Task: estimate the DFT (LDA) result for a (010)-oriented AlGaScN3 surface [Imm2] (8.8 Å thick) (remark: doubtful: it includes the strain energy of another functional's geometry).
Answer: surface formation energy 1.30 J/m2

When Ag (Fm-3m) is measured, the mean surface energy is 1.14 J/m².
Task: estimate the DFT (LDA) result for the (0001) surface of 4H-Ag [P63/mmc] (16.4 Å film) (remark: doubtful: it includes the strain energy of another functional's geometry).
Answer: surface formation energy 1.17 J/m2

When the (110) surface of InP (F-43m) is measured, the surface energy is 0.86 J/m² (single crystal, (110) face, indentation bend fracture).
Task: estimate the PBE+D3 result for the (110) surface of zinc-blende InP [F-43m] (12.6 Å film) (remark: doubtful: it includes the strain energy of another functional's geometry).
Answer: surface formation energy 0.75 J/m2

Q: What does DFT (LDA) give for a (001)-oriented PdTe2 surface [Pa-3] (6.6 Å thick) (remark: doubtful: it includes the strain energy of another functional's geometry)?
A: The surface formation energy is 0.52 J/m2.

Task: estimate the SevenNet-0 (machine-learned potential) result for the (010) surface of In2AlAs2Sb [Imm2] (8.6 Å film).
Answer: surface formation energy 0.40 J/m2

Task: estimate the PET-OMAD-S (machine-learned potential) result for the (100) surface of CdZn4S5 [I-4m2] (7.8 Å film).
Answer: surface formation energy 0.47 J/m2

Task: estimate the SevenNet-0 (machine-learned potential) result for a (100)-oriented CuSr2O3 surface [Immm] (5.3 Å thick).
Answer: surface formation energy 1.40 J/m2

Task: estimate the DFT-PBEsol result for the (110) surface of zinc-blende GaN [F-43m] (7.9 Å film).
Answer: surface formation energy 1.96 J/m2

Task: estimate the DFT-PBE result for a (110)-oriented NbVO4 surface [I4_1md] (9.4 Å thick) (remark: doubtful: it includes the strain energy of another functional's geometry).
Answer: surface formation energy 0.80 J/m2

Task: estimate the SevenNet-l3i5 (machine-learned potential) result for the (111) surface of Au3Zn [Pm-3m] (4.6 Å film).
Answer: surface formation energy 0.61 J/m2

When Al (Fm-3m) is measured, the mean surface energy is 0.98 J/m².
Task: estimate the DFT-PBEsol result for the (10-10) surface of hcp Al [P63/mmc] (7.4 Å film) (remark: doubtful: it includes the strain energy of another functional's geometry).
Answer: surface formation energy 0.97 J/m2

Task: estimate the DFT-PBEsol result for the (010) surface of Y2Sc3N5 [Immm] (9.3 Å film).
Answer: surface formation energy 1.16 J/m2

Task: estimate the rigid-ion Morse (force field) result for a (110)-oriented ZnMg3O4 surface [P4/mmm] (10.6 Å thick).
Answer: surface formation energy 1.08 J/m2

Task: estimate the DFT-r2SCAN result for the (110) surface of PtAgCuZn [Pmm2] (4.5 Å film).
Answer: surface formation energy 1.17 J/m2

Task: estimate the rigid-ion Morse (force field) result for the (001) surface of SnGeO4 [P21/c] (7.7 Å film).
Answer: surface formation energy 1.95 J/m2

Q: What does DFT-PBEsol give for a (10-10)-oriented Al6CuPt2 surface [P-3m1] (10.8 Å thick) (remark: doubtful: it includes the strain energy of another functional's geometry)?
A: The surface formation energy is 1.70 J/m2.

Q: What does PW91 give for a (10-10)-oriented ZnNiLa surface [P-62m] (18.5 Å thick) (remark: doubtful: it includes the strain energy of another functional's geometry)?
A: The surface formation energy is 1.10 J/m2.

Q: What does DFT-PBEsol give for the (100) surface of RuNiGe2 [Pmn21] (4.7 Å film)?
A: The surface formation energy is 1.87 J/m2.

Task: estimate the DFT-PBEsol result for the (110) surface of BC2N [P2221] (10.2 Å film).
Answer: surface formation energy 3.41 J/m2

Q: What does DFT-PBE give for a (100)-oriented La4N3H3 surface [P2/m] (18.0 Å thick) (remark: doubtful: it includes the strain energy of another functional's geometry)?
A: The surface formation energy is 0.70 J/m2.

Q: What does MEAM (force field) give for a (110)-oriented zinc blende AlN surface (10.9 Å thick)?
A: The surface formation energy is 1.80 J/m2.

Q: What does PBE+D3 give for a (001) slab of strontianite (SrCO3) (8.5 Å thick) (remark: doubtful: it includes the strain energy of another functional's geometry)?
A: The surface formation energy is 0.85 J/m2.

Task: estimate the DFT-PBEsol result for the (010) surface of C54 TiSi2 [Fddd] (10.3 Å film) (remark: doubtful: it includes the strain energy of another functional's geometry).
Answer: surface formation energy 2.17 J/m2

Task: estimate the DFT-r2SCAN result for a (010)-oriented β-NaFeO2-type GaLiS2 surface (15.8 Å thick) (remark: doubtful: it includes the strain energy of another functional's geometry).
Answer: surface formation energy 0.55 J/m2

Task: estimate the DFT (LDA) result for a (001)-oriented rock salt HfN surface (9.0 Å thick).
Answer: surface formation energy 1.97 J/m2

Q: What does DFT-PBE give for a (110)-oriented TaVC2 surface [P4/mmm] (6.5 Å thick)?
A: The surface formation energy is 1.42 J/m2.

Q: What does PET-OMat-S (machine-learned potential) give for a (11-20)-oriented TiInAs2 surface [P3m1] (6.3 Å thick)?
A: The surface formation energy is 0.39 J/m2.

When GaP (zinc-blende, F-43m) is measured, the surface energy is 1.9 J/m² ((110) face).
Q: What does DFT-PBE give for a (10-10)-oriented 2H-GaP surface (16.8 Å thick)?
A: The surface formation energy is 0.65 J/m2.

When ZnTe (F-43m) is measured, the surface energy is 0.56 J/m² ((110) face, fracture energy, fracture experiments).
Task: estimate the DFT (LDA) result for a (10-10)-oriented ZnTe surface [P6_3mc] (3.7 Å thick) (remark: doubtful: it includes the strain energy of another functional's geometry).
Answer: surface formation energy 0.41 J/m2

Q: What does SCAN give for a (010)-oriented InSc3N4 surface [P2_1/m] (4.9 Å thick) (remark: doubtful: it includes the strain energy of another functional's geometry)?
A: The surface formation energy is 2.80 J/m2.

Q: What does BLYP give for a (11-20)-oriented GeSiCSn surface [R3m] (11.2 Å thick) (remark: doubtful: it includes the strain energy of another functional's geometry)?
A: The surface formation energy is 0.87 J/m2.

Q: What does rSCAN give for the (11-20) surface of TlBiS2 [R-3m] (6.1 Å film) (remark: doubtful: it includes the strain energy of another functional's geometry)?
A: The surface formation energy is 0.57 J/m2.